DFT results

crystal, symmetry, system, theory, result
NbO (niobium monoxide), Pm-3m, "+1.5% [111] uniaxial strain, lateral dimensions fixed", DFT (r2SCAN), density of states within about 0.2 eV of the Fermi energy 0.340 states/eV per atom; E(ε) − E(0) 3.340 meV per atom; uniaxial tensile stress (negative in compression) 6.073 GPa
WF4 (tungsten tetrafluoride), I4/mmm, -, r2SCAN+rVV10, density of states within about 0.2 eV of the Fermi energy 0.875 states/eV per atom; isotropic shear modulus μ (Hill approximation) 42.51 GPa; polycrystalline Young's modulus (Hill) 103.9 GPa; elastic stiffness coefficient c11 343.8 GPa; elastic stiffness coefficient c12 -6.20 GPa; elastic stiffness coefficient c13 -0.87 GPa
PdPt2Ni4, C2/m, -, hybrid DFT (HSE06), density of states within about 0.2 eV of the Fermi energy 0.345 states/eV per atom; spin polarisation near the Fermi level -25.01 %; maximum site-projected spin moment 1.080 Bohr magnetons
NiAs-type ScTe, P63/mmc, +2.25% shear strain between [1-100] and [11-20], hybrid DFT (HSE06), density of states within about 0.2 eV of the Fermi energy 0.476 states/eV per atom
WMo3, P2/m, -, SCAN, density of states within about 0.2 eV of the Fermi energy 0.516 states/eV per atom; avg. Fermi velocity vF 7.915 10⁵ m/s
UV2, Fd-3m, "+4.5% uniaxial strain along [001], other dimensions held", DFT (r2SCAN), density of states within about 0.2 eV of the Fermi energy 1.916 states/eV per atom; E(ε) − E(0) 22.27 meV per atom; uniaxial tensile stress (negative in compression) 9.378 GPa
TiMnTe4, P-3m1, -, r2SCAN+rVV10, density of states within about 0.2 eV of the Fermi energy 0.491 states/eV per atom; spin polarisation near the Fermi level 54.57 %; maximum site-projected spin moment 3.557 Bohr magnetons
W (tungsten), Fd-3m, +1.5% biaxial strain parallel to (001), WC, density of states within about 0.2 eV of the Fermi energy 1.319 states/eV per atom